Computed values

tetragonal BaBi2Sb (No. 123)
functional: r2SCAN+rVV10
DOS at the Fermi level: 0.50 per eV per atom

trigonal BaMnP2Se8 (No. 147)
functional: r2SCAN+rVV10
DOS at the Fermi level: 0.082 per eV per atom

C14 MoBe2 (No. 194)
functional: r2SCAN
DOS at the Fermi level: 0.31 per eV per atom

Sc2MgRuC (P4/mmm)
functional: r2SCAN
DOS at the Fermi level: 0.33 per eV per atom

Cu7Ag (Fm-3m)
functional: r2SCAN
DOS at the Fermi level: 0.28 per eV per atom

rhombohedral AgSb2TeSe3 (No. 166)
functional: r2SCAN+rVV10
DOS at the Fermi level: 0.43 per eV per atom

monoclinic La3Co4Ga2 (No. 12)
functional: r2SCAN
DOS at the Fermi level: 0.62 per eV per atom

Hf4AlC2O (P-6m2)
functional: r2SCAN
DOS at the Fermi level: 0.28 per eV per atom

tetragonal AcFePH (No. 129)
functional: r2SCAN
DOS at the Fermi level: 0.10 per eV per atom

tetragonal NbPd9Al2 (No. 123)
functional: r2SCAN
DOS at the Fermi level: 0.35 per eV per atom

rhombohedral CaY2Au4In (No. 166)
functional: r2SCAN
DOS at the Fermi level: 0.43 per eV per atom

monoclinic ordered La3AsTe1.5Se0.5 (No. 12)
functional: r2SCAN+rVV10
DOS at the Fermi level: 0.42 per eV per atom

Mg5Zn2Ga5 (C2/m)
functional: r2SCAN
DOS at the Fermi level: 0.34 per eV per atom

orthorhombic Hf2PtZn (No. 38)
functional: r2SCAN
DOS at the Fermi level: 0.71 per eV per atom

rhombohedral ordered Zr0.25Ti0.75Se2 (No. 166)
functional: r2SCAN+rVV10
DOS at the Fermi level: 0.094 per eV per atom

orthorhombic TmNiSn (No. 62)
functional: r2SCAN
DOS at the Fermi level: 0.48 per eV per atom

Sr2Pd3Al5 (Ibam)
functional: r2SCAN
DOS at the Fermi level: 0.42 per eV per atom

orthorhombic Ti3Zn2Al2 (No. 71)
functional: r2SCAN
DOS at the Fermi level: 0.52 per eV per atom

tetragonal RhCuSi (No. 129)
functional: r2SCAN
DOS at the Fermi level: 0.13 per eV per atom

monoclinic FeNi (No. 12)
functional: r2SCAN
DOS at the Fermi level: 0.62 per eV per atom

La3Ni2Al7 (R-3m)
functional: r2SCAN
DOS at the Fermi level: 0.49 per eV per atom

monoclinic La8CuIn2 (No. 12)
functional: r2SCAN
DOS at the Fermi level: 0.79 per eV per atom

PtRhO4 (P2/m)
functional: r2SCAN
DOS at the Fermi level: 0.37 per eV per atom

BaCu2Zn3 (Cmcm)
functional: r2SCAN
DOS at the Fermi level: 0.48 per eV per atom

hexagonal NdPdZn (No. 189)
functional: r2SCAN
DOS at the Fermi level: 0.63 per eV per atom

CsTlAgCl4 (Cmcm)
functional: r2SCAN+rVV10
DOS at the Fermi level: 0.38 per eV per atom

tetragonal Sc3CrPd12 (No. 123)
functional: r2SCAN
DOS at the Fermi level: 0.71 per eV per atom

Mn5ON4 (Immm)
functional: r2SCAN
DOS at the Fermi level: 0.32 per eV per atom

hexagonal YCuGe (No. 194)
functional: r2SCAN
DOS at the Fermi level: 0.31 per eV per atom

monoclinic Ba2Ag7Ga2 (No. 12)
functional: r2SCAN
DOS at the Fermi level: 0.40 per eV per atom

Ag2TaSe4 (P-42m)
functional: r2SCAN+rVV10
DOS at the Fermi level: 0.79 per eV per atom

orthorhombic Sr2NiIrAl4 (No. 38)
functional: r2SCAN
DOS at the Fermi level: 0.48 per eV per atom